{"compound": "Hf0.8Ho0.2O1.63N0.18 gate dielectric on GaN", "method": "dielectric-dependent PBE0", "remark": "a learned potential made the glass; 4f levels left out", "computed E_g (insulator) [eV]": 5.14}
{"compound": "amorphous Al0.9B0.1O0.91N0.39 on GaN", "method": "dielectric-dependent PBE0", "remark": "a learned potential made the glass", "computed E_g (insulator) [eV]": 5.82}